compound; space group; system; functional; DOS within ~0.4 eV of E_F [states/eV per atom]
Zr4AuIn3; P4/mmm; Hf substituting for Zr (next to 8 In and 4 Zr), 1 in 16; PBEsol; 0.669